amorphous InGaZnO4 of low density (5.24 g/cm³), O atom (bonded to 1 Ga and 2 Zn; to 1 In, 1 Ga and 2 Zn without the defect; 3.16 Å from the defect) at an O vacancy (charge 0; the missing O was bonded to 1 In and 3 Zn; nearest metals Zn at 1.8 Å, In at 1.9 Å, Zn at 2.3 Å and Zn at 2.7 Å) / DFT-r2SCAN (remark: not checked against measurements; a learned potential made the glass; with the core hole its sign may differ) / initial-state O 1s binding-energy shift (relative to its element's mean in the defect-free film) -0.03 eV / initial-state O 1s binding-energy shift (relative to the same atom without the defect) -0.17 eV